Simulation summary

Zn3HgSTe3 (R3m), -0.75% isotropic strain within the (0001) plane | GGA-PBEsol | cell volume per atom 27.0 Å³/atom
FeBaS2O8 (P-3m1), -0.75% [0001] uniaxial strain | HSE | cell volume per atom 14.6 Å³/atom